According to HSE, polar orthorhombic (Pca21) Hf0.5Zr0.5O2 with Gd on 6.25% of the cation sites, Ga on 6.25% of the cation sites and compensating vacancies on 3.12% of the O sites (stress-free, one quasi-random Hf14Zr14Gd2Ga2O62 cell) (remark: not checked against measurements; 4f levels left out) has a theoretical E_g (counting any defect levels) of 5.39 eV.
At the r2SCAN-D4//ωB97X-D3(BJ) level, the gas-phase dissociative electron attachment e⁻ + ZrCpH3 → ZrH3 + Cp⁻ (remark: not checked against measurements) shows a thermochemical onset at 0 K of 2.82 eV.
At the LDA level, P42/nmc tetragonal HfO2 containing 18.8% silicon on the metal sites (stress-free, one quasi-random Hf26Si6O64 cell) (remark: not checked against measurements; the tetragonal cell is distorted, and is tetragonal only on average) shows a smallest pseudocubic lattice constant of 4.925 Å, an intermediate pseudo-cubic cell parameter of 4.953 Å and a longest edge of the pseudocubic cell of 5.137 Å.
According to r2SCAN+rVV10, (dimethylamino)dimethyl(octyl)silane adsorbed on bare W(110) slab (1.48 nm² cell) (remark: crowded by its periodic images) has an energy of molecular adsorption, with negative values meaning bound of -2.25 eV.
At the rev-vdW-DF2 level, the reaction Si(CH3)2* → SiCH3* + CH3* on Cu(111) (remark: not checked against measurements) shows a reaction energy relative to isolated adsorbed species, without coadsorbate interactions of 0.68 eV.
At the one-shot HSE06 on r2SCAN+rVV10 orbitals and geometries level, a free-standing (101) slab of tetragonal (P42/nmc) HfO2 with 2 cation layers (indexed on a 3.6 × 3.6 × 5.2 Å cell, bare) (remark: this method missed its lab check; the k-mesh can miss a band edge) shows a mean bulk-based ionization potential (IP) of the top and bottom surfaces of 8.44 eV.
According to r²SCAN, diffusion of interstitial Cu in TaC (#225) has a Q_B(Cu, TS) from Bader charge analysis of 0.05 e, a magnetic moment of Cu at the transition state of 0.0 Bohr magnetons, a relaxation volume at the saddle point of 18.5 Å³, a shortest Cu–C separation in the transition-state geometry of 1.82 Å and a shortest Cu–Ta separation in the transition-state geometry of 2.17 Å.
At the r2SCAN+rVV10 level, HfO2 in the tetragonal P42/nmc structure with Be replacing 3.12% of the cations, charge-balanced by vacancies on 1.56% of the O sites (clamped to the polar phase's (001) plane at -2% biaxial strain, in its own lowest orientation, one quasi-random Hf31BeO63 cell) (remark: the tetragonal cell is distorted, and is tetragonal only on average) shows a cell volume per cation of 32.25 Å³ and a mean of the two in-plane normal stresses (positive in tension) of -7.7 GPa.
At the r2SCAN+rVV10 level, ZrO2:Be (Pca2₁, 3.12% cation-site substitution, 1.56% of O sites vacant for charge balance) ((111) film at 0% biaxial strain, one quasi-random Zr31BeO63 cell, single domain, axis 1 the long one and 3 along the polarization as counted from fluorite) (remark: not checked against measurements; functionals disagree widely) shows an effective d33 of a film clamped by its substrate, along the film normal of -2.01 pm/V.
According to LAK on r2SCAN geometries, an H atom (neighbours Zn at 1.57 Å (which has 3 O); nearest O at 2.65 and 2.70 Å) with the most spin in its sphere at interstitial H (charge 0; as H on metal; nearest metals Zn at 1.6 Å, Ga at 3.5 Å, Ga at 4.1 Å, Ga at 4.2 Å and In at 4.4 Å) in amorphous InGaZnO4 of low density (4.75 g/cm³) (remark: a learned potential made the glass; this form is never the stable one in HSE06) has an atomic s spin population ρ_s in the PAW sphere of 0.172 electrons.
According to scalar-relativistic LDA, a free pair of neutral potassium and tantalum atoms (lowest electronic state found, classical scattering by the repulsive part of the potential, by centre-of-mass energy) (remark: not checked against measurements) has a transport cross section at 100 eV of 4.25 Å², a transport cross section at 300 eV of 2.61 Å², a transport cross section at 1000 eV of 1.41 Å² and a transport cross section at 3000 eV of 0.735 Å².
At the r2SCAN-D4//ωB97X-D3(BJ) level, the gas-phase dissociative electron attachment e⁻ + BH2(NHMe) → BH2 + NHMe⁻ (remark: not checked against measurements) shows a thermochemical onset at 0 K of 5.30 eV.